{"compound": "fcc copper (111) surface with 4.5 oxygen atoms per square nanometer, deposited at random sites and annealed", "system": "mean of 2 samples, 89 Å² surface cell", "method": "r²SCAN", "remark": "not checked against measurements", "k∥-conserving fraction of electron reflection": 0.19, "fraction of electron reflection that is interband": 0.00}
{"compound": "hcp Ru (10-11) facet carrying one O adatom per cell", "system": "cut with its top layer 0.34 Å above the next, 105 Å² surface cell", "method": "r²SCAN", "remark": "not checked against measurements", "k∥-conserving fraction of electron reflection": 0.74, "fraction of electron reflection that is interband": 0.58}